Simulation summary

OH-terminated amorphous HfO2 (6.7 OH nm⁻²), reaction HfCl4 → HfCl3* + Cl* at a full inhibitor layer of 1,2-ethanedithiol (bound by ethanedithiol + OH* → C2H5S2* + H2O; 3.3 per nm²), 1.19 nm² supercell, gas pressure 10 Pa
functional: transition-state theory on r²SCAN+rVV10
remark: not checked against measurements; one patch of a glass that a learned potential made; with estimated vibrations
log₁₀ of the Arrhenius prefactor for the surface reaction starting from the adsorbed state, in s⁻¹, at 250 °C: 12.7
base-10 logarithm of the unimolecular rate constant from the adsorbed state in s⁻¹ at 250 °C: 2.2

Cu(111) (clean surface), reaction Cu-[C4H11Si]* + HfCl4 → Cu-HfCl3* + [C4H11Si]Cl at a full inhibitor layer of butylsilane (bound by SiH3(nBu) → SiC4H11* + ½ H2; 6.1 per nm²), 1.48 nm² supercell, gas pressure 10 Pa
functional: transition-state theory on rev-vdW-DF2//r²SCAN+rVV10
remark: not checked against measurements; a surface atom is drawn up, over an unknown barrier; from a constrained structure, not a true saddle; with estimated vibrations
base-10 logarithm of the unimolecular rate constant from the adsorbed state in s⁻¹ at 250 °C: -51.9

bare TiN(100) surface, H2 adsorbed on a full inhibitor layer of diethyl sulfide (bound by Et2S → C2H5S* + C2H5*; 2.2 per nm²), 1.78 nm² supercell, gas pressure 10 Pa
functional: transition-state theory on optB88-vdW//r²SCAN+rVV10
remark: r2SCAN+rVV10 missed its lab check on layers' densities and losses
log10(equilibrium coverage) of the molecularly adsorbed species at 250 °C, as a fraction of sites and with reactions neglected: -9.8

Ru(0001) (clean surface), reaction [C5H14NSi]* + HfCp2Me2 → Me* + [C5H14NSi]Hf(C5H5)2Me* (HfCp2Me2 = bis(cyclopentadienyl)dimethylhafnium) at a full inhibitor layer of (dimethylamino)trimethylsilane (bound by SiMe3(NMe2) → SiC5H14N* + ½ H2; 1.9 per nm²), 1.57 nm² supercell, gas pressure 10 Pa
functional: transition-state theory on r²SCAN+rVV10
remark: not checked against measurements; from a constrained structure, not a true saddle; the product can fall back, so it assumes a further step that takes 1 s; with estimated vibrations
log10(net TOF / s⁻¹) at 150 °C, without competing reactions: -14.8
log10(net TOF / s⁻¹) at 250 °C, without competing reactions: -14.7
log10(net TOF / s⁻¹) at 350 °C, without competing reactions: -14.7

SiOCH, modeled as methylated amorphous SiO2 with 2.8 Si-CH3 and 1.4 OH per nm², reaction O-H* + Ir(MeCp)(chd) → O-Ir(chd)* + MeCpH (Ir(MeCp)(chd) = (1,3-cyclohexadiene)(methylcyclopentadienyl)iridium), 1.45 nm² supercell, gas pressure 10 Pa
functional: transition-state theory on HSE06-D3(BJ)//r²SCAN+rVV10
remark: not checked against measurements; one patch of a glass that a learned potential made; the slab may have a lower form
Arrhenius activation energy for desorption of the gaseous product at 250 °C: 1.21 eV
log10 of the rate coefficient for desorption of the gaseous product in s⁻¹ at 250 °C: 6.7

W(110) (clean surface), reaction Hf(NMe2)4 → C8H23HfN4* + H* (by C-H scission; Hf(NMe2)4 = tetrakis(dimethylamido)hafnium) at a full inhibitor layer of pentanenitrile (bound by BuCN → C5H8N* + ½ H2; 2.7 per nm²), 1.48 nm² supercell
functional: rev-vdW-DF2//r²SCAN+rVV10
remark: not checked against measurements
ETS relative to the separated reactants: 0.35 eV
energy barrier with respect to the adsorbed state: 1.12 eV
ΔETS, inhibited minus uninhibited surface, each at its best site: 3.39 eV

amorphous Al2O3 at 7.2 OH·nm⁻² bearing the O-Co(C5H5)* species left when Cp2Co reacts with O-H* and gives off C5H6, reaction Co(C5H5)* + H2 → CoH* + CpH, 1.11 nm² supercell
functional: r²SCAN+rVV10
remark: one patch of a glass that a learned potential made; the precursor's own reaction is doubtful; the reference surface isn't in its lowest form; the reference surface relaxed to a lower form; the slab has a lower form; the surface rearranged as it relaxed
zero-point energy correction to the transition-state energy relative to the separated reactants: 0.15 eV

a-Si3N4 with 4.3 NH2/nm² and 4.3 NH/nm², reaction N-H* + Cu(dmap)2 → N-Cu(dmap)* + Hdmap (Cu(dmap)2 = bis(1-dimethylamino-2-propoxo)copper), 2.33 nm² supercell
functional: r²SCAN+rVV10
remark: one patch of a glass that a learned potential made; the slab has a lower form
zero-point energy correction to the transition-state energy relative to the separated reactants: -0.01 eV

Mo(110) (clean surface), bis(cyclopentadienyl)dimethylhafnium adsorbed, 1.12 nm² supercell
functional: r²SCAN+rVV10
remark: the adsorbed molecule has a nearly broken bond
shortest adsorbate–surface Hf–Mo distance (Hf of the adsorbate, Mo of the surface): 2.96 Å
shortest adsorbate–surface C–Mo distance (C of the adsorbate, Mo of the surface): 2.28 Å
maximum adsorption-induced Hf–C bond stretching in the molecule: 23 %
net charge of the adsorbed molecule by Bader charge analysis: -0.77 e